Computed values

We ran r2SCAN+rVV10 on acetone adsorbed on α-quartz SiO2(0001) with 9.7 geminal silanols per nm² (coverage 0.70 per nm², intact) and found that its deformation energy of the surface is 0.27 eV, its deformation energy of the adsorbate is 0.02 eV, its interaction energy of the deformed adsorbate and surface is -0.88 eV and its nonlocal dispersion term of the adsorption energy is -0.20 eV. We ran PBEsol ΔSCF on r2SCAN+rVV10 geometries on a Zn atom (bonded to 2 C, and to 2 Al of the surface) of intact adsorbed ZnEt2 on adsorbate-free Al(111) (coverage 0.91 per nm²) (remark: its lab check passed, but had no case like this; its calibration, in a metal, may not carry over; at best metastable, as a reacted form is lower) and found that its core-level Zn 2p3/2 binding energy (from the Fermi level, calibrated to one measured line) is 1021.31 eV.